Simulation summary

[HSE] GeSi2(110) surface [I4_1/amd, No. 141], H-terminated 5.5 Å slab (remark: doubtful: the cells may differ in a second way, such as a distortion that only some of them made, so their differences needn't come from the stated change): E_vac − E_VBM = 5.69 eV
[HISS+SOC] Cs2PbBr4(100) surface [C2/m, No. 12], 18.7 Å thick (remark: doubtful: it includes the strain energy of another functional's geometry): E_surf = 0.12 J m-2
[r²SCAN] Hf2Mn3Ga [P6_3/mmc, No. 194], Al substitutional on Ga, 1 out of 6: substitution energy = 0.05 eV
[vdW-DF-cx] Sr9LaPd4In2 [C2/m, No. 12], dopants far apart (remark: doubtful: it includes the strain energy of another functional's geometry): defect pairing energy (negative when pairing is favourable) = 0.064 eV
[r²SCAN] Ca2SnO4 [Pbam, No. 55], Cd substitutional on Sn, 1 out of 4: cell length a = 5.778 Å, b = 9.662 Å, lattice constant c = 3.298 Å, mean distance between the dopant and its 6 nearest neighbours = 2.216 Å, relative variation of the volume per atom = 0.997 %
[HSEsol] MgZn2N2(10-11) surface [P-3m1, No. 164], 10.2 Å thick: calculated energy gap = 1.22 eV
[HISS] Si2CGe [Pmm2], Sn substituting for Si (site 6 of 6), 1 in 24: density of states within about 0.4 eV of the Fermi energy = 0.050 states/eV per atom
[GGA-PBEsol] TaWCN [P-6m2, No. 187], neutral vacancy on the Ta sublattice, cell size N_atoms = 32: density of states within about 0.4 eV of the Fermi energy = 0.244 states/eV per atom
[GGA-PBEsol] CsBr, (10-10) film, about 13 Å thick, with Tl for the outermost Cs: electron affinity χ = 2.24 eV
[HSE] Ga2Al4AsSb5 [Pmm2], Ge substituting for Ga, 1 in 8 (remark: doubtful): total spin magnetic moment of the cell = 0.250 Bohr magnetons, highest spin magnetic moment among all atomic sites = 0.032 Bohr magnetons
[rev-vdW-DF2] Nb6WRh(100) surface [I4/mmm, No. 139], 4.6 Å thick: WF = 4.67 eV
[r2SCAN+rVV10] Ga2Se3 [I4_1md, No. 109], neutral antisite Se on the Ga sublattice, 40-atom supercell, Ga-rich conditions: E_form = 4.45 eV
[HSE] IrPt2Al3 [Fmmm, No. 69], Zn substitutional on Al (next to 4 Al, 2 Ir and 6 Pt), 1 out of 12: substitution energy = 0.80 eV
[HISS] Ag2HgSnS3Te(010) surface [Cm, No. 8], 4.1 Å thick: calculated energy gap = 2.16 eV
[optPBE-vdW] In2AlNAs2(100) surface [I-4m2, No. 119], 5.9 Å thick: electron affinity χ = 4.79 eV
[r²SCAN] enargite-type Cu3SbS4, Pb substitutional on Sb, 1 out of 4: density of states within about 0.4 eV of the Fermi energy = 0.311 states/eV per atom
[HSE] Ca2HfPbO6 [P2_1/c, No. 14], Cl substitutional on O (site 1 of 3), 1 out of 24: calculated widest band gap in the vicinity of the Fermi level = 2.550 eV, calculated E_gap (HOMO-LUMO) = 0.000 eV
[GGA-PBEsol] delta-Mn2GeO4(010) surface, 4.6 Å thick (remark: not the ground state): E_surf = 0.96 J m-2
[GGA-PBEsol] VAu8(110) surface [I4/mmm, No. 139], 6.2 Å thick (remark: not the ground state): WF = 5.08 eV
[r²SCAN] RhCo, (110) film, about 9 Å thick ({100} on the underlying cubic axes), with Nb for the outermost Co (remark: doubtful): WF = 4.82 eV
[r2SCAN+rVV10] ZrP2O7(001) surface [Pnnm, No. 58], 5.4 Å thick: E_surf = 1.13 J m-2
[GGA-PBEsol] MgBiO3(11-20) surface [R-3, No. 148], 5.6 Å thick: electron affinity χ = 5.10 eV
[PBEsol+D3(BJ)] ZnSiO3(100) surface [Pnma, No. 62], 9.8 Å thick: electron affinity χ = 3.73 eV
[HSE] Be2HgZnTe4(11-20) surface [P3m1, No. 156], 6.3 Å thick: calculated energy gap = 2.42 eV